Formula & Space group & Functional & Remark & Formation energy [eV/atom] \\
\hline
cubic CsRbHfCl₆ & F4̄3m & r2SCAN & - & -2.32 \\
cubic Ca₂SiGeO₆ & Fm3̄m & MACE-MPA-0 (machine-learned potential) & - & -2.63 \\
PtAgCuAl & P42/mmc & optPBE-vdW & - & -0.35 \\
monoclinic Mg₂Cd & C2/c & r2SCAN & - & -0.07 \\
trigonal RbScHgBr₆ & P312 & PBEsol & - & -1.45 \\
tetragonal Au₂InAlSe₄ & I4̄ & PBEsol & - & -0.34 \\
monoclinic Sr₂MnHgO₂Se₂ & Cm & r2SCAN+rVV10 & - & -1.85 \\
tetragonal SrCaW₂O₈ & I4̄ & r2SCAN+D3(BJ) & - & -2.89 \\
trigonal CaMg₅As₄ & P3̄m1 & optB88-vdW & - & -0.89 \\
orthorhombic RbKPdBr₄ & Pmmm & r2SCAN & - & -1.46 \\
orthorhombic MgSnPSb & I2₁2₁2₁ & LDA & - & -0.18 \\
rhombohedral CdAl₄P₄Se & R3m & mBEEF & doubtful: it includes the strain energy of another functional's geometry & -0.72 \\